DFT results

Formula	Space group	Theory	Average distance from Pb to its 4 nearest neighbors [Å]
PbGeSi	Cm	r²SCAN	2.749
orthorhombic PbSiGe₆	Amm2, #38	r²SCAN	2.626
monoclinic PbGe₅	P2₁, #4	GGA-PBEsol	2.818
monoclinic Pb₂Si₄C₅Ge	Cm, #8	r²SCAN	2.327